Simulation summary

## TlRbF2 [Pmma, orthorhombic], (4+4) SL
r2SCAN+rVV10 results
electron effective mass m*: 0.51 m_e

## GaInSc4S2 [P-6m2, hexagonal], (1+1) SL
DFT (PBEsol) results
formation energy: -1.28 eV/atom

## TiS [P-6m2, hexagonal]
MS2 results
density of states within about 0.4 eV of the Fermi energy: 0.257 states/eV per atom

## Pd2Zr2Gd [I4/mmm, tetragonal]
r2SCAN meta-GGA results
magnetization M: 1.55 μB/atom

## CoFeMn [Cmmm, orthorhombic], (1+1) SL
SCAN results
theoretical VBM–CBM gap: 0.00 eV

## Al2BiGaO6 [R3, rhombohedral], (1+1) SL
r2SCAN meta-GGA results
reciprocal of the direction-averaged inverse hole effective mass: 1.723 m_e

## Al2Ga2N3P [R3m, rhombohedral]
SevenNet-l3i5 (machine-learned potential) results
cell volume per atom: 12.7 A^3/atom

## MgSrPF [P4/nmm, tetragonal]
DD-r2SCANH results
strong-absorption edge at α = 10 × 10⁴ cm⁻¹: 4.365 eV
589 nm reflectivity: 16.34 %
index of refraction at 589 nm: 2.357
optical constant k at λ = 589 nm: 0.000
index of refraction at 193 nm: 2.145
optical constant k at λ = 193 nm: 2.362